We ran rMS-RPBEl on W2Mo2S2Te5Se [Cm] (+3% biaxial strain in the (001) plane) and found that its calculated band gap is 0.60 eV.

When Mo2IrPt5 [Amm2] is calculated with SOGGA, the calculated band gap is 0.00 eV.